[PBEsol] tetragonal WPtNi in I4mm, (110)-oriented surface, 9.6 Å film: workfunction = 4.97 eV